r2SCAN+D3(BJ) gives Si substituting for As (site 2 of 2) in InGa2P2As in P3m1 (1 in 6) (remark: doubtful: it includes the strain energy of another functional's geometry) a ΔE$_{sub}$ of 1.7 eV. HSE06 hybrid DFT gives a S$_\text{Se}$ center (site 1 of 4) in ZrSn$_{3}$Se$_{8}$ in P$\bar{1}$, triclinic (on 1 of 16 sublattice sites) (remark: doubtful: it includes the strain energy of another functional's geometry) a ΔE$_{sub}$ of -0.1 eV. PET-OMAD-S (machine-learned potential) predicts that Hf substituting for Sc (site 2 of 5) in Sc2Te3 in P-1 (1 in 16) has a ΔE$_{sub}$ of 0.9 eV. SG4 gives a Zn$_\text{In}$ center in AuInSn in F$\bar{4}$3m, cubic (on 1 of 8 sublattice sites) (remark: doubtful: it includes the strain energy of another functional's geometry) a ΔE$_{sub}$ of 0.1 eV. DFT-LDA gives a S$_\text{O}$ center (4-fold site) in mercury(II) tungstate in C2/c, monoclinic (on 1 of 16 sublattice sites) (remark: doubtful: it includes the strain energy of another functional's geometry) a ΔE$_{sub}$ of 2.9 eV. GGA-PBEsol gives a Cl$_\text{C}$ center in rock-salt niobium(IV) carbide (on 1 of 16 sublattice sites) a ΔE$_{sub}$ of 1.4 eV. PET-MAD-S 1.6 (machine-learned potential) gives Ta substituting for Zr in Hf3ZrBi2P2 in P3m1 (1 in 4) a ΔE$_{sub}$ of 1.9 eV. GGA-PBEsol gives a F$_\text{O}$ center (next to 1 Bi) in La$_{6}$BiO$_{12}$ in R$\bar{3}$, rhombohedral (on 1 of 24 sublattice sites) a ΔE$_{sub}$ of -3.0 eV. HSE06 hybrid DFT gives In substituting for Zn (6-fold site) in SrZn5 in P6/mmm (1 in 30) (remark: doubtful: it includes the strain energy of another functional's geometry) a ΔE$_{sub}$ of 0.1 eV. SevenNet-0 (machine-learned potential) gives a N$_\text{F}$ center in Sr$_{5}$Pb$_{3}$F in Fmmm, orthorhombic (on 1 of 4 sublattice sites) a ΔE$_{sub}$ of 5.0 eV. r2SCAN-L predicts that a Mo$_\text{Pt}$ center in Pt$_{2}$Al$_{3}$ in P$\bar{3}$m1, trigonal (on 1 of 18 sublattice sites) (remark: doubtful: it includes the strain energy of another functional's geometry) has a ΔE$_{sub}$ of 3.5 eV. vdW-DF3-opt1 gives an As$_\text{S}$ center in Ag$_{2}$In$_{2}$STe$_{3}$ in C2, monoclinic (on 1 of 4 sublattice sites) (remark: doubtful: it includes the strain energy of another functional's geometry) a ΔE$_{sub}$ of 1.4 eV. HSE06 hybrid DFT predicts that a Te$_\text{S}$ center (site 1 of 2) in GaPO$_{2}$S$_{2}$ in P1, triclinic (on 1 of 12 sublattice sites) has a ΔE$_{sub}$ of 1.1 eV. HSE06 hybrid DFT predicts that a Sb$_\text{Sn}$ center in Ag$_{2}$La$_{4}$HgSn in Pmmm, orthorhombic (on 1 of 4 sublattice sites) has a ΔE$_{sub}$ of -0.7 eV. r2SCAN+D3(BJ)-ATM gives a Te$_\text{I}$ center (next to 1 Li and 2 Sc) in LiScI$_{4}$ in C2/m, monoclinic (on 1 of 24 sublattice sites) a ΔE$_{sub}$ of 1.9 eV. r2SCAN meta-GGA gives a W$_\text{Cr}$ center in MoCr$_{4}$Pt in F$\bar{4}$3m, cubic (on 1 of 16 sublattice sites) a ΔE$_{sub}$ of 0.4 eV.